| crystal | space group | case | functional | distance between the W-C neighbours that the load stretches most (at 17.5% shear strain) [Å] | distance between the W-C neighbours that the load stretches most (at 21% shear strain) [Å] | distance between the W-C neighbours that the load stretches most (at 24.5% shear strain) [Å] | distance between the W-C neighbours that the load stretches most (at 28% shear strain) [Å] | distance between the W-C neighbours that the load stretches most (at 29.8% shear strain) [Å] | distance between the W-C neighbours that the load stretches most (at 31.5% shear strain) [Å] |
|---|---|---|---|---|---|---|---|---|---|
| WC | P-6m2 | WC-type structure, in shear on (11-22) along [11-2-3], other stresses relaxed | r²SCAN | 2.278 | 2.311 | 2.352 | 2.406 | 2.435 | 2.479 |